{"formula": "F-covered Ir(111) at a coverage of 11.8 F atoms/nm², starting from the clean surface", "case": "reaction F(g) → F(surface), 0.76 nm² surface cell", "xc": "r2SCAN+rVV10", "remark": "this method missed its lab check", "average ΔE of reaction over the coverage range from zero to the present coverage [eV]": -3.48}
{"formula": "F-substituted, OH-terminated amorphous Al2O3 (rearranged, 3.6 OH nm⁻² replaced)", "case": "reaction OH(surface) + 1/2 F2(g) → F(surface) + 1/2 O2(g) + 1/2 H2(g), 1.11 nm² surface cell", "xc": "rev-vdW-DF2//r2SCAN+rVV10", "remark": "not checked against measurements; a rebuilt layer, which a real surface needn't reach; one patch of a glass that a learned potential made", "average ΔE of reaction over the coverage range from zero to the present coverage [eV]": -0.72}
{"formula": "amorphous HfO2 with 5.0 oxygen atoms per nm² of its clean surface exchanged for bromine at 2 Br per O", "case": "reaction O(surface) + Br2(g) → 2 Br(surface) + 1/2 O2(g), 1.20 nm² surface cell", "xc": "HSE06//r2SCAN+rVV10", "remark": "not checked against measurements; a rebuilt layer, which a real surface needn't reach; one patch of a glass that a learned potential made", "average ΔE of reaction over the coverage range from zero to the present coverage [eV]": 0.47}
{"formula": "S-covered Cu(110) at a coverage of 11.2 S atoms/nm², starting from the clean surface", "case": "reaction S(g) → S(surface), 0.72 nm² surface cell", "xc": "RPBE//r2SCAN+rVV10", "remark": "r2SCAN+rVV10 missed its lab check; a rebuilt layer, which a real surface needn't reach", "average ΔE of reaction over the coverage range from zero to the present coverage [eV]": -3.58}